Computed values

HSE06 on r²SCAN geometries predicts that interstitial Si at the Frank partial of vacancy type in Si (Fd$\bar{3}$m, cubic) (Burgers vector 1/3⟨111⟩, line along ⟨110⟩, fault plane (111), core structure: 5/7 ring, with every atom fourfold, one defect per 15.4 Å of line) (remark: the same calculation in r2SCAN missed its lab check; may include the metastable core's own relaxation) has an E$_{b}$ to the dislocation (E$_{b}$ > 0 attractive), E$_{F}$ at midgap, q$_{core}$ = 0, q$_{bulk}$ = +2 of 2.82 eV and a dislocation binding energy of the defect with charge 0, positive if attractive of 3.12 eV.